First-principles data

Calculations on an O vacancy near the interface of monoclinic HfO2(001) on amorphous SiO2 (1.5 Å into the monoclinic HfO2 from interface 1, at a site bonded to 3 Hf) with HSE06 hybrid DFT (remark: one site in one model; this method missed its lab check) yield an optical level for charge +2 to +1, above the valence-band maximum of monoclinic HfO₂ of 4.82 eV, a relaxation energy after the vertical transition from charge +2 to +1 of 1.43 eV, an optical level for charge +1 to +2, above the valence-band maximum of monoclinic HfO₂ of 2.01 eV, a relaxation energy after the vertical transition from charge +1 to +2 of 1.38 eV and a configuration-coordinate difference ΔQ between the +2 and +1 charge states of 4.8 amu^½ Å.